2D heterostructure WSe2/HgI2 by HSE06 with r2SCAN's spin-orbit shift -> calculated bandgap of HgI2 2.56 eV, calculated bandgap of WSe2 1.72 eV
2D heterostructure PtSe2/BiOI by HSE06 with r2SCAN's spin-orbit shift -> calculated bandgap of BiOI 2.01 eV, calculated bandgap of PtSe2 1.74 eV